Computed values

RhSbSc [F-43m]; r²SCAN; plasma energy 4.4 eV; root mean square Fermi speed 0.42 ×10⁶ m/s; states of both spins at Fermi level 0.87 per eV per atom; electron phonon coupling lambda 0.48; transport electron phonon coupling 0.49; phonon energy below which half of the transport coupling lies 17 meV
F2I2O6Sn [P21]; r2SCAN+rVV10; isochoric specific heat at 298 K 0.419 J/(g K)
chalcopyrite silver indium diselenide [I-42d]; r2SCAN+rVV10; rms displacement at 298 K (Ag, c) 0.210 Å; rms displacement at 298 K (Ag, perpendicular to c) 0.215 Å; rms displacement at 298 K (In, c) 0.135 Å; rms displacement at 298 K (In, perpendicular to c) 0.140 Å; rms displacement at 298 K (Se, c) 0.159 Å; rms displacement at 298 K (Se, perpendicular to c) 0.144 Å
half-Heusler HfPdSn [F-43m]; r²SCAN; largest shear thickness coupling k2 0.1 %; largest clamped film e31f 0.13 C/m²; largest harvesting figure 0.1 GPa
GeRuTi [Ima2]; HSE06+SOC; undoped Seebeck coefficient (a, 300 K) 2 μV/K; undoped Seebeck coefficient (a, 600 K) -4 μV/K; undoped Seebeck coefficient (a, 900 K) -16 μV/K; undoped Seebeck coefficient (b, 300 K) 1 μV/K; undoped Seebeck coefficient (b, 600 K) -1 μV/K; undoped Seebeck coefficient (b, 900 K) -4 μV/K
CaAgInF6 [P42nm]; r²SCAN; energy above hull 37 meV/atom; cohesive energy 4.30 eV/atom; density 4.39 g/cm³
Ag3O7P2 [Imma]; r²SCAN; vibrational free energy (50 K) 76 meV/atom; vibrational free energy (100 K) 72 meV/atom; vibrational free energy (200 K) 58 meV/atom; vibrational free energy (298 K) 37 meV/atom; vibrational free energy (600 K) -63 meV/atom; vibrational free energy (1000 K) -247 meV/atom
ilmenite cadmium metastannate; r²SCAN; highest phonon frequency 628 cm-1; mean phonon frequency 328 cm-1; Debye temperature of the mean phonon frequency 629 K; widest phonon gap 54 cm-1; zero point energy 61.0 meV/atom; isochoric specific heat at 298 K 0.353 J/(g K)